DFT results

SmZn3P3 (P6_3/mmc)
functional: r²SCAN
formation energy: -0.74 eV/atom

SrY2O4 (Cmcm)
functional: r²SCAN
formation energy: -3.59 eV/atom

CsVP2S7 (C2)
functional: r²SCAN
formation energy: -0.79 eV/atom

LiSrP (P63/mmc)
functional: r²SCAN
formation energy: -1.16 eV/atom

6H-SrMnO3 (P63/mmc)
functional: r²SCAN+U
formation energy: -2.54 eV/atom

westerveldite (FeAs)
functional: r²SCAN
formation energy: -0.10 eV/atom
measured: formation enthalpy = -43.51 kJ/mol (westerveldite, 298.15 K)

Ca3CoMnO6 (C2/c)
functional: r²SCAN+U
formation energy: -2.62 eV/atom

K2CuVS4 (Fddd)
functional: r²SCAN+rVV10
formation energy: -1.19 eV/atom

NaMnF4 (P2_1/c)
functional: r²SCAN+U
formation energy: -2.92 eV/atom

Ho3ScO6 (R-3)
functional: r²SCAN
formation energy: -3.93 eV/atom

Gd6BiO12 (R-3)
functional: r²SCAN
formation energy: -3.16 eV/atom

Zn3N2 (Ia-3)
functional: r²SCAN
formation energy: -0.03 eV/atom
measured: formation enthalpy = -22.2 kJ/mol (cubic D5_3 type, 298 K)

SrLaCuGaO5 (Cm)
functional: r²SCAN
formation energy: -2.50 eV/atom

Zn2VIO7 (Pc)
functional: r²SCAN
formation energy: -1.53 eV/atom

MnFeF5·2H2O (Imma)
functional: r²SCAN+U
formation energy: -2.01 eV/atom

Sr4Al6WO16 (I-43m)
functional: r²SCAN
formation energy: -3.21 eV/atom

gillespite-type BaCrSi4O10
functional: r²SCAN+U
formation energy: -3.05 eV/atom

BaSrNF (R3m)
functional: r²SCAN
formation energy: -2.00 eV/atom

ramsdellite TiO2
functional: r²SCAN
formation energy: -3.27 eV/atom
measured: TiO2 (phase not stated): formation enthalpy = -939.7 kJ/mol (298.15 K)

RbSmTe2 (R-3m)
functional: r²SCAN+rVV10
formation energy: -1.67 eV/atom

VAs2O7 (P21)
functional: r²SCAN+U
formation energy: -1.67 eV/atom

CaAlSiN3 (P2_1)
functional: r²SCAN
formation energy: -1.53 eV/atom

Yb4As2O (I4/mmm)
functional: r²SCAN
formation energy: -1.89 eV/atom

Bi(SO4)F (C2/m)
functional: r²SCAN
formation energy: -1.67 eV/atom